compound & space group & method & result \\
\hline
La2NpO6 & C2/m & r2SCAN & volume 14.4 Å3/atom \\
VCrCoSi & F$\bar{4}$3m & r2SCAN & number of 3d electrons per vanadium atom in filled states 3.9; barycentre of the filled part of the V 3d band referenced to the Fermi energy -2.56 eV; number of 3d electrons per chromium atom in filled states 5.5; barycentre of the filled part of the Cr 3d band referenced to the Fermi energy -1.69 eV; number of 3d electrons per cobalt atom in filled states 7.9; barycentre of the filled part of the Co 3d band referenced to the Fermi energy -2.57 eV \\
Sr$_2$Pd$_4$Bi$_3$Sb & P$\bar{4}$m2 & r²SCAN+rVV10 & number of 4d electrons per palladium atom in filled states 9.4; barycentre of the filled part of the Pd 4d band referenced to the Fermi energy -3.13 eV; number of 6s electrons per bismuth atom in filled states 1.8; barycentre of the filled part of the Bi 6s band referenced to the Fermi energy -11.31 eV; number of 6p electrons per bismuth atom in filled states 3.6; barycentre of the filled part of the Bi 6p band referenced to the Fermi energy -3.09 eV \\
SrNi$_4$P$_2$ & Cmmm & r2SCAN & plasma frequency 3.95 eV; Fermi velocity v$_F$ (rms) 3.33 ×10⁵ m/s; product of resistivity and mean free path 11.4 ×10⁻¹⁶ Ω m²; min. plasma freq. 3.52 eV; maximum Drude plasma frequency 4.41 eV; resistivity–mean free path product along the best axis 8.49 ×10⁻¹⁶ Ω m² \\